Calculations on O₃Pb₂Sn (P2₁/m) (uniaxial strain ε = -3.6% along [100]) with rev-vdW-DF2 yield an atomic volume of 19.1 A^3/atom.
Calculations on Co₅FePt₆ (Cmmm) with MACE-MPA-0 (machine-learned potential) yield an E_f of -0.11 eV atom⁻¹.